{"compound": "CHf4O3", "space_group": "P4/mmm", "system": "with the lattice vectors of Hf4CN3", "method": "GGA-PBEsol", "calculated band-gap energy [eV]": 0.0}